PBEsol gives Ag2Ba2SeTeH2 (space group P4mm) an atomic volume of 22.1 Å³/atom.

LDA gives SbGa3P3As (space group R3m) an atomic volume of 22.4 Å³/atom.

PBEsol+D3 gives Al2Ca3Te6 (space group R3) (-2% biaxial strain parallel to (0001)) an atomic volume of 34.3 Å³/atom.

PBEsol gives MnPd2Pt (space group P4/mmm) an atomic volume of 14.3 Å³/atom.